Calculations on the (110) surface of Al2SiS (space group I-42d) (11.7 Å film) with DFT (PBEsol) yield a calculated E$_g$^dir of 0.645 eV.
Calculations on GdFe2B2 (space group I4/mmm) with r2SCAN meta-GGA yield a volume of 12.5 Å³/atom.
With SOGGA, we obtain for a (100)-oriented Cd$_5$S$_4$Se surface (space group I$\bar{4}$) (18.6 Å film) a calculated E$_g$^dir of 0.731 eV.
Calculations on a (110)-oriented full-Heusler ScAu$_2$Al surface (4.6 Å film) with r2SCAN meta-GGA (remark: doubtful) yield a N(E) within ~0.2 eV of E$_F$ of 0.491 states/eV per atom.
Calculations on a (100)-oriented BaRhPtIn$_2$ surface (space group P4/nmm) (4.6 Å film) with optB88-vdW yield a work function of 3.02 eV.
With WC, we obtain for Ge incorporated on the Sn sublattice in AgGaSn$_2$ (space group P4/mmm) (12.5% Ge) (remark: doubtful) a N(E) within ~0.4 eV of E$_F$ of 0.350 states/eV per atom.
With HSE12s, we obtain for the (110) surface of MgZrPtAg (space group F-43m) (4.6 Å film) a work function of 4.05 eV.
Calculations on a (11$\bar{2}$0)-oriented NaGeP surface (space group P6$_3$mc) (9.0 Å film) with DFT (PBEsol) yield an EA of 3.35 eV.
Calculations on the (001) surface of Ti2ZnO (space group Cmcm) (6.2 Å film) with DFT-LDA (remark: doubtful: it includes the strain energy of another functional's geometry) yield a surface energy γ of 1.80 J/m2.
With DFT (PBEsol), we obtain for the (010) surface of AgCu5 (space group Cmmm) (10.9 Å film) a surface energy γ of 1.87 J/m2.
With r²SCAN+rVV10, we obtain for Ru incorporated on the Ga sublattice (site 2 of 3) in In$_5$Ga$_3$P$_4$As$_4$ (space group Cm) (1 in 6) (remark: doubtful) a cell spin magnetic moment of 1 μ_B and a largest local magnetic moment (spin contribution) of 0.520 μ_B.
Calculations on PdW$_{15}$ (space group R$\bar{3}$m) (far pair) with r2SCAN meta-GGA yield a minimum Pd–Pd separation of 5.275 angstrom.
With r2SCAN meta-GGA, we obtain for Cl incorporated on the O sublattice (next to 2 Ir) in pyrochlore Y$_2$Ir$_2$O$_7$ (1 in 28) an energy of substitution of 2.64 eV.
Calculations on a neutral H interstitial in PtNi6Ge (space group P-6m2) (24-atom cell) with DFT-LDA (remark: doubtful) yield a cell spin magnetic moment of 0.952 μ_B.
Calculations on a (010)-oriented Sr$_2$ZrO$_4$ surface (space group Pbam) (10.2 Å film) with DFT (PBEsol) yield an ionization energy of 4.49 eV.
With DFT (PBEsol), we obtain for a (100)-oriented CsRb$_4$F$_5$ surface (space group C2/m) (11.6 Å film) a calculated E$_g$^dir of 4.036 eV.
Calculations on a (010)-oriented MgCd$_2$O$_3$ surface (space group Cc) (5.2 Å film) with DFT (PBEsol) yield a surface energy γ of 1.07 J/m2.
With HSE06 hybrid DFT, we obtain for NaLi$_3$Ti$_4$Ir$_4$Sn$_4$ (space group P$\bar{4}$3m) a median optical excitation energy of 4.151 eV and a mixing energy relative to LiTiIrSn and NaTiIrSn in the F$\bar{4}$3m structure of 7.138 meV per atom.
With PBEsol+DMFT, we obtain for V3Fe3Al2 (space group R3m) a long-time d-shell moment in the paramagnet (maximum over sites) of 1.574 μ_B and a largest equal-time local magnetic moment of any d shell of 2.332 μ_B.
With WC, we obtain for the (010) surface of Au2Cu (space group Pnma) (4.0 Å film) a calculated band gap of 0.00 eV.
With DFT-LDA, we obtain for Hg incorporated on the Ga sublattice (site 1 of 2) in In$_3$Ga$_2$Al$_3$P$_8$ (space group Cm) (1 in 4) a calculated largest energy gap near the Fermi level of 0.864 eV and a calculated energy separation between the highest filled and lowest empty states of 0.000 eV.
Calculations on Ag$_5$CuSn$_2$ (space group Fmm2) with r2SCAN meta-GGA yield a unit-cell parameter a of 9.437 angstrom, a unit cell dimension b of 12.01 angstrom and a unit-cell edge length c of 10.22 angstrom.
With HSE06 hybrid DFT, we obtain for a (001)-oriented Y₅AuTe₄ surface (space group I4/m) (slab thickness = 12.1 Å) (remark: doubtful: it includes the strain energy of another functional's geometry) a surface energy γ of 0.53 J/m2.
Calculations on the (100) surface of Ru3Al2B2 (space group Cmmm) (6.0 Å film) with DFT (PBEsol) yield a calculated band gap of 0.00 eV.